Simulation summary

[DFT (r2SCAN)] CsClF [#139]: energy of formation = -2.0 eV per atom
[hybrid DFT (HSE06)] Ag2CrInO4 [#12] (remark: not the ground state): theoretical band gap = 2.2 eV
[RS-DDH] AlP (aluminium phosphide) [#136], +1.5% (100) biaxial strain, out-of-plane dimension fixed: theoretical band gap = 2.5 eV [experiment: unstrained AlP (zincblende, F-43m): band gap 2.43 eV (300 K, indirect)]
[DFT (r2SCAN)] PtBiTe [Pmn21], +2.4% uniaxial strain along [001]: lowest optical phonon at the zone centre (negative if imaginary) = 53.92 cm⁻¹
[hybrid DFT (HSE06)] Pd2Cl5F3 [#8]: energy of formation = -0.6 eV per atom
[mBJ] Li2AgAuZrS4 [#23]: mean electron mass = 0.61 electron masses
[DFT (r2SCAN)] V2Pt3Ir3 [#187]: energy of formation = -0.5 eV per atom
[MACE-MPA-0 (machine-learned potential)] Sr2OIBr [#46], +0.75% (100) biaxial strain: energy relative to the unstrained cell = 0.532 meV/atom, mean in-plane stress, positive in tension = 0.358 GPa
[DFT (PBEsol)] Ga2Al2BAs5 [#160]: lowest optical phonon at the zone centre (negative if imaginary) = 43.86 cm⁻¹
[WC] Zr6Ag3Al2In [#65] (remark: doubtful: it includes the strain energy of another functional's geometry): energy of formation = -0.3 eV per atom
[Hartree-Fock] In4AsPSb2 [#82], [001] axis strained uniaxially by -1%: theoretical band gap = 5.5 eV
[SG4] AlZn [#141]: energy of formation = 0.0 eV per atom
[optB88-vdW] BaRuGa3 [#107] (remark: doubtful: it includes the strain energy of another functional's geometry): energy of formation = -0.3 eV per atom
[TPSSh] CaMgBiH [P4/nmm]: volume = 22 Å³ per atom
[MACE-MPA-0+D3(BJ) (machine-learned potential)] Mg6SeTe5 [#146]: volume = 32 Å³ per atom
[G0W0+BSE] CaPbF6 (calcium hexafluoroplumbate(IV)) [#225], under 4 GPa: binding energy of the lowest direct exciton = 3.060 eV, energy of the lowest bright exciton = 5.495 eV, refractive index at 589 nm with excitons = 1.448
[DFT (r2SCAN)] CoPt4Ni [P4/mmm], +1.5% uniaxial strain along [100]: lowest optical phonon at the zone centre (negative if imaginary) = 59.77 cm⁻¹
[DFT (PBEsol)] LiYPdSi [F-43m]: energy of formation = -0.7 eV per atom
[r²SCAN+rVV10] CsZn4P2As [P4/mmm] (remark: doubtful: it includes the strain energy of another functional's geometry): energy of formation = -0.4 eV per atom
[DFT (PBEsol)] TiNbTaN3 [#8]: resistivity at 300 K = 28 μΩ cm
[HSEsol] ScZrN [#187], -1.5% (11-20) biaxial strain: theoretical band gap = 0.0 eV
[LAK] Ta2WTiC4 [Cmmm] (remark: doubtful: it includes the strain energy of another functional's geometry): energy of formation = -0.6 eV per atom
[DFT (LDA)] Ag2CdGeS2TeSe [#1]: energy of formation = -0.3 eV per atom
[r²SCAN+rVV10] hcp Ni [P63/mmc]: net moment = 0.7 μB per atom [experiment: Ni (fcc, Fm-3m): saturation moment per atom 0.61 μB]